In_5 cluster on monolayer MoS₂ (adsorbed without reacting with the surface) was studied in rev-vdW-DF2 (remark: the same calculation in r2SCAN+rVV10 missed its lab check; a larger cell may hold a lower, longer shape), where its energy of the heaped or upright form less the flat-lying form equals 0.20 eV.
a 6-atom Co cluster on Rh(111) (unreacted with the surface) was studied in RPBE (remark: the same calculation in r2SCAN+rVV10 missed its lab check), where its energy of the heaped or upright form less the flat-lying form equals 0.72 eV.
Within HSE06+D3(BJ)//r2SCAN+rVV10, W_6 cluster on monolayer MoSe₂ (adsorbed without reacting with the surface) (remark: the same calculation in r2SCAN+rVV10 missed its lab check) is found to have an energy of the heaped or upright form less the flat-lying form of -2.54 eV.
Within HSE06+D3(BJ)//r2SCAN+rVV10, the GaN(101̄0)-supported Sn_4 cluster (bare support) (adsorbed without reacting with the surface) (remark: the same calculation in r2SCAN+rVV10 missed its lab check) is found to have an energy of the heaped or upright form less the flat-lying form of 1.41 eV.
Within RPBE, the ZrN(100)-supported Au_4 cluster (bare support) (adsorbed without reacting with the surface) (remark: the same calculation in r2SCAN+rVV10 missed its lab check; the program warned about an electronic state) is found to have an energy of the heaped or upright form less the flat-lying form of 0.79 eV.
the MgO(100)-supported Cu_5 cluster (bare support) (adsorbed without reacting with the surface) was studied in r2SCAN+rVV10 (remark: this method missed its lab check; the flat form isn't level), where its energy of the heaped or upright form less the flat-lying form equals -0.64 eV.
a 4-atom Al cluster on the bare, p(2×2)-reconstructed Si(100) surface with buckled dimers (adsorbed without reacting with the surface) was studied in rev-vdW-DF2 (remark: the same calculation in r2SCAN+rVV10 missed its lab check; the flat form isn't level), where its energy of the heaped or upright form less the flat-lying form equals 1.17 eV.
Within DFT (PBEsol), Au_2 on ML 1T-HfS₂ (adsorbed without reacting with the surface) (remark: the same calculation in r2SCAN+rVV10 missed its lab check) is found to have an energy of the heaped or upright form less the flat-lying form of 0.02 eV.
a supported Ag_6 cluster on bare θ-TaN(0001), Ta-terminated (adsorbed without reacting with the surface) was studied in DFT (PBEsol) (remark: the same calculation in r2SCAN+rVV10 missed its lab check), where its energy of the heaped or upright form less the flat-lying form equals 1.02 eV.
Mo_3/Gr (adsorbed without reacting with the surface) was studied in DFT (PBEsol) (remark: the same calculation in r2SCAN+rVV10 missed its lab check), where its energy of the heaped or upright form less the flat-lying form equals -0.37 eV.
Within rev-vdW-DF2, indium cluster (n = 4) on a bare monoclinic-phase HfO₂(1̄11) substrate (adsorbed without reacting with the surface) (remark: the same calculation in r2SCAN+rVV10 missed its lab check) is found to have an energy of the heaped or upright form less the flat-lying form of 0.36 eV.
Within RPBE, a 5-atom Pt cluster on Ru(0001), with a quarter layer of O in hcp hollows (2×2) (unreacted with the surface) (remark: the same calculation in r2SCAN+rVV10 missed its lab check; a larger cell may hold a lower, longer shape; rests on an intact structure that is metastable against reacting with the surface) is found to have an energy of the heaped or upright form less the flat-lying form of 0.18 eV.
Within rev-vdW-DF2, Cu_4 on α-cristobalite SiO₂(101) with 4.9 Cl/nm² (adsorbed without reacting with the surface) (remark: the same calculation in r2SCAN+rVV10 missed its lab check; rests on an intact structure that is metastable against reacting with the surface; the flat form isn't level) is found to have an energy of the heaped or upright form less the flat-lying form of 0.12 eV.
a 6-atom Au cluster on bare β-Si3N4(0001) (unreacted with the surface) was studied in rev-vdW-DF2 (remark: the same calculation in r2SCAN+rVV10 missed its lab check; the surface is metastable, as it has a lower form; the flat form isn't level), where its energy of the heaped or upright form less the flat-lying form equals -0.17 eV.
Within r2SCAN+rVV10, a 5-atom W cluster on TiN(111), with a full layer of F in the places of the next N (unreacted with the surface) (remark: this method missed its lab check; a larger cell may hold a lower, longer shape; rests on an intact structure that is metastable against reacting with the surface; an idealized termination) is found to have an energy of the heaped or upright form less the flat-lying form of -3.56 eV.
Within rev-vdW-DF2, Al_3 cluster on monolayer WSe₂ (adsorbed without reacting with the surface) (remark: the same calculation in r2SCAN+rVV10 missed its lab check) is found to have an energy of the heaped or upright form less the flat-lying form of 0.22 eV.